Simulation summary

FrEuCl3 (I4/mcm) by r2SCAN+rVV10 => ΔH_f -2.61 eV atom⁻¹
trigonal Mg2SnF6 (P-31m, no. 162) by r2SCAN => ΔH_f -3.29 eV atom⁻¹
RbK2MgCl5 (Immm) by r2SCAN+rVV10 => ΔH_f -2.29 eV atom⁻¹
tetragonal YCo2Ga2 (P4/nmm, no. 129) by r2SCAN => ΔH_f -0.32 eV atom⁻¹
NiAu5Zn6 (Immm) by r2SCAN => ΔH_f -0.20 eV atom⁻¹
orthorhombic CsCdMoF6 (Imma, no. 74) by r2SCAN+U => ΔH_f -2.77 eV atom⁻¹
hexagonal BaInSi (P63/mmc, no. 194) by r2SCAN => ΔH_f -0.49 eV atom⁻¹
orthorhombic Pd3Ag2Zn (Cmmm, no. 65) by r2SCAN => ΔH_f -0.26 eV atom⁻¹
rhombohedral Y2IrZn16 (R3m, no. 160) by r2SCAN => ΔH_f -0.31 eV atom⁻¹
monoclinic IrZn4 (C2/c, no. 15) by r2SCAN => ΔH_f -0.25 eV atom⁻¹
NaNdP2S6 (P-1) by r2SCAN => ΔH_f -1.10 eV atom⁻¹
triclinic Rb2Cu3FeF12 (P1, no. 1) by r2SCAN+U => ΔH_f -2.29 eV atom⁻¹